Boron replacing carbon neighboring a carbon vacancy (B(C)–V(C)) in 4H-silicon carbide (4H polytype, charge 0, spin 1/2, on the quasi-cubic site of C and the quasi-cubic site of C, about C1 symmetry, nucleus: C with 4 Si at 1.85 to 1.89 Å, 1.85 Å from the atom with the most spin) was studied in DD-PBE0 on HSE06 geometries, where its carbon-13 contact hyperfine coupling equals 25.2 MHz, its dipolar ¹³C hyperfine coupling constant T (A∥ = a_iso + 2T) equals 3.57 MHz and its atomic spin population (Voronoi partitioning) equals 0.038 electrons.